When grain-boundary Cr in fcc Rh, S11 (113)[1-10] symmetric tilt boundary (replacing the least crowded rhodium atom, one solute atom for every 0.84 nm²) is calculated with r2SCAN meta-GGA (remark: this method missed its lab check), the segregation energy from a substitutional site in bulk Rh (negative if bound) is 0.11 eV.